DFT results

a collision-limit estimate on ωB97M(2)//PBE0-D3(BJ) gives the gas-phase reaction SnMe3Cl → SnMe2Cl + Me (remark: not checked against measurements) a log10 of the upper limit to the high-pressure-limit rate constant (s⁻¹) at 200 °C of -14.0, a log10 of the upper limit to the high-pressure-limit rate constant (s⁻¹) at 300 °C of -8.3 and a log10 of the upper limit to the high-pressure-limit rate constant (s⁻¹) at 400 °C of -4.3.
a collision-limit estimate on PBE0-D3(BJ) predicts that the gas-phase reaction BiMe2(SH) → BiMe2 + SH (remark: not checked against measurements) has a log10 of the upper limit to the high-pressure-limit rate constant (s⁻¹) at 200 °C of -10.2, a log10 of the upper limit to the high-pressure-limit rate constant (s⁻¹) at 300 °C of -5.5 and a log10 of the upper limit to the high-pressure-limit rate constant (s⁻¹) at 400 °C of -2.1.
a collision-limit estimate on CCSD(T)//PBE0-D3(BJ) gives the gas-phase reaction VO(NEtMe)3 → VO(NEtMe)2 + NEtMe (remark: not checked against measurements) a log10 of the upper limit to the high-pressure-limit rate constant (s⁻¹) at 200 °C of -12.4, a log10 of the upper limit to the high-pressure-limit rate constant (s⁻¹) at 300 °C of -6.5 and a log10 of the upper limit to the high-pressure-limit rate constant (s⁻¹) at 400 °C of -2.4.
a collision-limit estimate on ωB97M-V//PBE0-D3(BJ) gives the gas-phase reaction InH2(NEtMe) → InH(NEtMe) + H (remark: not checked against measurements) a log10 of the upper limit to the high-pressure-limit rate constant (s⁻¹) at 200 °C of -16.8, a log10 of the upper limit to the high-pressure-limit rate constant (s⁻¹) at 300 °C of -11.0 and a log10 of the upper limit to the high-pressure-limit rate constant (s⁻¹) at 400 °C of -6.9.
a collision-limit estimate on CCSD(T)//PBE0-D3(BJ) predicts that the gas-phase reaction AlCl2(NMe2) → AlCl2 + NMe2 (remark: not checked against measurements) has a log10 of the upper limit to the high-pressure-limit rate constant (s⁻¹) at 200 °C of -23.9, a log10 of the upper limit to the high-pressure-limit rate constant (s⁻¹) at 300 °C of -16.3 and a log10 of the upper limit to the high-pressure-limit rate constant (s⁻¹) at 400 °C of -11.0.
a collision-limit estimate on ωB97M-V//PBE0-D3(BJ) gives the gas-phase reaction GeFCl3 → GeCl3 + F (remark: not checked against measurements) a log10 of the upper limit to the high-pressure-limit rate constant (s⁻¹) at 200 °C of -36.9, a log10 of the upper limit to the high-pressure-limit rate constant (s⁻¹) at 300 °C of -27.4 and a log10 of the upper limit to the high-pressure-limit rate constant (s⁻¹) at 400 °C of -20.8.
a collision-limit estimate on ωB97M-V//PBE0-D3(BJ) gives the gas-phase reaction SiH3(NHEt) → SiH3 + NHEt (remark: not checked against measurements) a log10 of the upper limit to the high-pressure-limit rate constant (s⁻¹) at 200 °C of -26.1, a log10 of the upper limit to the high-pressure-limit rate constant (s⁻¹) at 300 °C of -18.3 and a log10 of the upper limit to the high-pressure-limit rate constant (s⁻¹) at 400 °C of -12.9.
a collision-limit estimate on ωB97M-V//PBE0-D3(BJ) gives the gas-phase reaction [LuCl3]2 → 2 LuCl3 (remark: not checked against measurements) a log10 of the upper limit to the high-pressure-limit rate constant (s⁻¹) at 200 °C of -5.7, a log10 of the upper limit to the high-pressure-limit rate constant (s⁻¹) at 300 °C of -1.4 and a log10 of the upper limit to the high-pressure-limit rate constant (s⁻¹) at 400 °C of 1.6.
a collision-limit estimate on PBE0-D3(BJ) gives the gas-phase reaction InBr3(NH3) → InBr3 + NH3 (remark: not checked against measurements) a log10 of the upper limit to the high-pressure-limit rate constant (s⁻¹) at 200 °C of 4.8, a log10 of the upper limit to the high-pressure-limit rate constant (s⁻¹) at 300 °C of 7.0 and a log10 of the upper limit to the high-pressure-limit rate constant (s⁻¹) at 400 °C of 8.5.
a collision-limit estimate on ωB97M(2)//PBE0-D3(BJ) predicts that the gas-phase reaction [CuMe]2 → 2 CuMe (remark: not checked against measurements) has a log10 of the upper limit to the high-pressure-limit rate constant (s⁻¹) at 200 °C of 1.7, a log10 of the upper limit to the high-pressure-limit rate constant (s⁻¹) at 300 °C of 4.2 and a log10 of the upper limit to the high-pressure-limit rate constant (s⁻¹) at 400 °C of 5.9.
a collision-limit estimate on PBE0-D3(BJ) predicts that the gas-phase reaction Sn(NCO)4 → Sn(NCO)3 + NCO (remark: not checked against measurements) has a log10 of the upper limit to the high-pressure-limit rate constant (s⁻¹) at 200 °C of -19.4, a log10 of the upper limit to the high-pressure-limit rate constant (s⁻¹) at 300 °C of -12.9 and a log10 of the upper limit to the high-pressure-limit rate constant (s⁻¹) at 400 °C of -8.3.
a collision-limit estimate on ωB97M(2)//PBE0-D3(BJ) gives the gas-phase reaction MoBr2 → MoBr + Br (remark: not checked against measurements) a log10 of the upper limit to the high-pressure-limit rate constant (s⁻¹) at 200 °C of -20.5, a log10 of the upper limit to the high-pressure-limit rate constant (s⁻¹) at 300 °C of -14.2 and a log10 of the upper limit to the high-pressure-limit rate constant (s⁻¹) at 400 °C of -9.8.
a collision-limit estimate on PBE0-D3(BJ) predicts that the gas-phase reaction Fe(chd)(CO)3 → Fe(CO)3 + chd (chd: 1,3-cyclohexadiene) (remark: not checked against measurements) has a log10 of the upper limit to the high-pressure-limit rate constant (s⁻¹) at 200 °C of -3.5, a log10 of the upper limit to the high-pressure-limit rate constant (s⁻¹) at 300 °C of 0.8 and a log10 of the upper limit to the high-pressure-limit rate constant (s⁻¹) at 400 °C of 3.9.
a collision-limit estimate on ωB97M(2)//PBE0-D3(BJ) predicts that the gas-phase reaction P(tBu)3 → P(tBu)2 + tBu (remark: not checked against measurements) has a log10 of the upper limit to the high-pressure-limit rate constant (s⁻¹) at 200 °C of -3.8, a log10 of the upper limit to the high-pressure-limit rate constant (s⁻¹) at 300 °C of 0.6 and a log10 of the upper limit to the high-pressure-limit rate constant (s⁻¹) at 400 °C of 3.7.
a collision-limit estimate on r2SCAN-D4//PBE0-D3(BJ) gives the gas-phase reaction [InMe2(OMe)]2 → 2 InMe2(OMe) (remark: not checked against measurements) a log10 of the upper limit to the high-pressure-limit rate constant (s⁻¹) at 200 °C of -2.6, a log10 of the upper limit to the high-pressure-limit rate constant (s⁻¹) at 300 °C of 1.3 and a log10 of the upper limit to the high-pressure-limit rate constant (s⁻¹) at 400 °C of 4.0.
a collision-limit estimate on CCSD(T)//PBE0-D3(BJ) gives the gas-phase reaction BMe2(tBu) → BMe2 + tBu (remark: not checked against measurements) a log10 of the upper limit to the high-pressure-limit rate constant (s⁻¹) at 200 °C of -23.2, a log10 of the upper limit to the high-pressure-limit rate constant (s⁻¹) at 300 °C of -15.6 and a log10 of the upper limit to the high-pressure-limit rate constant (s⁻¹) at 400 °C of -10.3.